Calculated properties

monoclinic ordered AlSb0.25P0.25As0.5 (Pm, no. 6), -1% isotropic strain within the (001) plane | GFN1-xTB (tight binding) | E_strained − E_unstrained 1.721 meV per atom | mean in-plane stress σ∥ (positive = tensile) -1.282 GPa
marcasite-type FeSe2 | GW (G0W0 from PBEsol) | calculated smallest valence-to-conduction band gap at the same k-point 0.784 eV
trigonal SnSi5C6 (P3m1, no. 156) | PBE | calculated smallest valence-to-conduction band gap at the same k-point 2.427 eV
trigonal ordered CdS0.5Se0.5 (P3m1, no. 156), -3% isotropic strain within the (0001) plane | PBE | V/N 27.2 Å³ per atom